Ge dangling bond back-bonded to three Ge atoms near the GeO₂/Ge(110) interface, 0.7 angstroms inside the germanium from interface 2; TASK (remark: one site in one model; one charge is only metastable; the same calculation in HSE06 failed its lab check on Si and SiC); +1/0 CTL with respect to the VBM of Ge: -0.46 eV